Calculations on B3 beryllium telluride with HSE06 with spin-orbit coupling where it matters, at 300 K yield a density-of-states mass of the holes in HSE06 of 0.64 mₑ.
Calculations on Cd5SeS4 (space group R3m) with HSE06 with spin-orbit coupling where it matters, at 300 K yield a density-of-states mass of the holes in HSE06 of 0.90 mₑ.
With HSE06, we obtain for BaAs2P (space group #12) a density-of-states mass of the holes in HSE06 of 1.05 mₑ, a complexity factor of the holes in HSE06 of 2.6, a hole mass in HSE06, in the lightest direction of 0.27 mₑ, a hole mass in HSE06, in the heaviest direction of 3.00 mₑ, a least vertical distance from the holes' band to the next, near its edge, in HSE06 of 0.62 eV and an assured complexity factor of the holes in HSE06 of 2.6.
Calculations on BaCdO2 (space group #62) with HSE06 with spin-orbit coupling where it matters, at 300 K yield a density-of-states mass of the holes in HSE06 of 3.48 mₑ.